Calculated properties

Compound & Case & Theory & Remark & Result \\
\hline
the reaction Al(CH3CH(CH2)CH3)3* + NiCl2* → Al(CH3CH(CH2)CH3)3Cl* + NiCl* on Al/Ni-terminated NiAl(110) & - & optB88-vdW//rev-vdW-DF2 & the same calculation in rev-vdW-DF2 missed its lab check; DFT didn't follow the whole path & activation barrier with respect to the separately adsorbed reactants 0.59 eV \\
N_O defect in amorphous Ga$_2$O$_3$ & Ga–O bond distances of 1.86, 1.86 and 1.91 Å at this oxygen site before the defect is introduced & HSE06 (relaxed in HSE06) & a learned potential made the glass; not checked against measurements, and a related check on crystals missed; one site in one model; includes a lasting rearrangement of the glass & donor ionization energy (+/0) 0.56 eV; (+/-) transition level above the valence band 2.50 eV; (+/0) donor level above the valence band 3.14 eV \\